First-principles data

[harmonic transition-state theory on RPBE//rev-vdW-DF2] dissociation of adsorbed AlHF into adsorbed AlF and H on Ru(0001): log10(k_rev/s⁻¹) at 300 °C, per site at unit coverages = 12.5
[harmonic transition-state theory on r2SCAN+rVV10//rev-vdW-DF2] dissociation of adsorbed CH₃CCH₂ into adsorbed CH₃CCH and H on Mo(110) (remark: the same calculation in rev-vdW-DF2 missed its lab check on barriers; no saddle, as the path falls straight to the products): log10(k_rev/s⁻¹) at 300 °C, per site at unit coverages = 1.2
[harmonic transition-state theory on r2SCAN+rVV10//rev-vdW-DF2] reaction Mo((CH3)3CNH)((CH3)3CN)(NH2)* → Mo((CH3)3CNH2)((CH3)3CN)(NH)* on Mo/N-terminated β-Mo2N(001) (remark: the same calculation in rev-vdW-DF2 missed its lab check on barriers): log10(k_rev/s⁻¹) at 300 °C = 8.2
[harmonic transition-state theory on rev-vdW-DF2] the reaction Si3H8* → SiH3SiH2SiH2* + H* on Si-terminated hexagonal MoSi2(10-11) (remark: this method missed its lab check on barriers; a bond is so stretched that an adsorbate may be little more than its pieces; the saddle has no imaginary mode on a rigid slab; the saddle is mainly another motion than the bond's breaking): log10(k_rev/s⁻¹) at 300 °C, per site at unit coverages = 0.4